Calculated properties

Calculations on 2H-SnS<sub>2</sub> (space group P-3m1) (shear strain of +2.25% between the [1-100] and [0001] directions) with r2SCAN+D3(BJ) yield a strain energy E<sub>s</sub> of 0.325 meV per atom and a shear stress σ<sub>s</sub> of 0.191 GPa.